Simulation summary

## orthorhombic Lu₂YPt₂ (space group No. 62)
DFT (r2SCAN) results
crystal density: 11.63 g cm⁻³
energy relative to the most stable decomposition products: 52 meV per atom
E_coh: 5.97 eV per atom
electronic density of states at the Fermi level N(EF): 0.56 per eV per atom